Calculated properties

A Cl atom (in Cl4Si2; bonded to Si, and to Ga of the surface; one of 2 alike) of reacted Si2Cl6 (split into Cl4Si2 (on Ga and N) and 2 × Cl (on Ga)) on clean (10-10) surface of GaN (θ = 1.01 nm⁻²) was studied in r2SCAN+rVV10 (remark: other products may be lower), where its Cl–Si bond length equals 2.13 Å, its interatomic distance of the Cl-Ga bond (adsorbate to substrate) equals 2.46 Å and its Δz above the uppermost heavy atom of the adsorbate-free surface equals 2.1 Å.

an O vacancy with added S near the interface of monoclinic HfO2(001) on amorphous SiO2 (0.7 Å into the monoclinic HfO2 from interface 1) was studied in HSE06 (remark: one site in one model; the passivant doesn't stay bonded at the defect; this method missed its lab check), where its a_iso (33S, atom with the most spin, q = +5) equals 38.0 MHz.

A missing Be atom paired with interstitial H in wurtzite BeO (charge -1, Cs symmetry, local vibrational mode: the 3rd highest of 3, a bend or wag of H across its bond to O) was studied in r2SCAN (remark: its lab check passed, but had no case like this; may lie within the host's longitudinal optical band), where its harmonic vibrational wavenumber equals 1103 cm⁻¹.

Within G0W0@ωB97X-D3(BJ)//ωB97X-D3(BJ), gaseous HfCl4(PMe3) (name: tetrachloro(trimethylphosphine)hafnium) (remark: not checked against measurements) is found to have a binding energy of occupied level 7, counted from the highest, with levels of like energy grouped of 12.9 eV, a binding energy of occupied level 8, counted from the highest, with levels of like energy grouped of 13.7 eV, a binding energy of occupied level 9, counted from the highest, with levels of like energy grouped of 14.5 eV, a binding energy of occupied level 10, counted from the highest, with levels of like energy grouped of 15.0 eV, a binding energy of occupied level 11, counted from the highest, with levels of like energy grouped of 15.7 eV and a binding energy of occupied level 12, counted from the highest, with levels of like energy grouped of 16.1 eV.

Within G0W0@ωB97X-D3(BJ)//ωB97X-D3(BJ), gaseous Hf(O)H2 (name: dihydridooxohafnium) (remark: not checked against measurements) is found to have a binding energy of occupied level 1, counted from the highest, with levels of like energy grouped of 10.4 eV, a binding energy of occupied level 2, counted from the highest, with levels of like energy grouped of 11.2 eV, a binding energy of occupied level 3, counted from the highest, with levels of like energy grouped of 11.4 eV, a binding energy of occupied level 4, counted from the highest, with levels of like energy grouped of 11.4 eV, a binding energy of occupied level 5, counted from the highest, with levels of like energy grouped of 11.7 eV and a binding energy of occupied level 6, counted from the highest, with levels of like energy grouped of 26.3 eV.

Within RPBE on rescaled rev-vdW-DF2 geometries, near-surface outward diffusion of atomic C in the Al-terminated NiAl(100) slab (areal density 1.5 C atoms/nm², from the strongest binding site no more than 2.15 Å below the surface to the strongest one on it) (remark: not checked against measurements; a host atom moved far off its site; metastable, as a structure with a displaced host atom lies lower; a lower minimum on the inner side makes the barrier from there higher; the saddle leads to a state with a displaced host atom; not the effective barrier, as the route passes a lower minimum that would trap the atom) is found to have an ETS − EIS without zero-point energy of 0.00 eV.

The reaction Si-CH3 + CH3OH → Si-OCH3 + CH4 of one molecule with one Si-CH3 bond in organosilicate glass (SiCOH) with one methyl group to three Si (modelled as Si30C10O55H30) (at one 1.83 Å bond picked for a low product, with the attacked Si bonded to 3 O and 1 C, and the leaving C to 3 H and 1 Si at angles of 110°, 111° and 112° to the bond, in the product) was studied in r2SCAN+rVV10 (remark: the glass is a bond-switching model), where its net Bader charge of the silicon atom under attack equals 3.26 e and its Bader charge q of the O from the incoming molecule equals -1.39 e.

Within r2SCAN, Sc/W co-substituted Pca2₁ ZrO2 (Sc on 6.25% of cation sites, W on 3.12% of cation sites) (fully relaxed, single Zr29Sc2WO64 SQS) (remark: not checked against measurements) is found to have an isotropic aggregate bulk modulus, (KV + KR)/2 of 189 GPa and a polycrystalline shear modulus in the Hill approximation of 102 GPa.

Within DD-PBE0 on HSE06 geometries, Be substituting for Si paired with interstitial O in 4H-SiC (4H, k site of the Si sublattice, charge state -1 with S = 1/2, near-Cs symmetry) is found to have a total beryllium spin population of 0.01 electrons, a total carbon spin population of 0.83 electrons, a total oxygen spin population of 0.09 electrons and a total silicon spin population of 0.08 electrons.

inward H transport at the spin-polarized, ferromagnetic Ni(111) surface (weakest-bound atom of a 14.7 atoms/nm² H adlayer (7 per supercell), from its preferred adsorption site to its preferred subsurface site in the top 2.15 Å, others still adsorbed) was studied in BEEF-vdW on rescaled rev-vdW-DF2 geometries (remark: not checked against measurements; the saddle leads to a state with another adatom moved), where its overall energy barrier without zero-point correction equals 0.66 eV.

W substituting for Hf paired with interstitial H in baddeleyite-type HfO2 (spin-polarized, total moment 2 μB at charge state +1 and 1 μB at charge state 0, not the lowest-energy structure but a metastable one at charge state +1) was studied in r2SCAN (remark: the spin is unsure; a lower electronic state was found; the carrier changes its orbital on the way; one vibration describes it poorly; from an extrapolated curve; such barriers missed their lab check, and real ones can be far lower), where its Marcus barrier for electron capture in charge state +1 equals 0.04 eV.

Within binary-encounter-Bethe (BEB) theory on G0W0 levels//ωB97X-D3(BJ), gaseous B(OEt) (name: ethoxoboron) (remark: not checked against measurements) is found to have an energy of the electron-impact ionisation cross-section maximum of 77 eV.